{"compound": "HfSiO₄ (hafnium silicate)", "space_group": "No. 115", "system": "lattice fixed to that of HfTiO₄", "measured": "unstrained HfSiO4 (amorphous): band gap 6.0 eV", "method": "PBEsol", "computed E_gap [eV]": 1.04}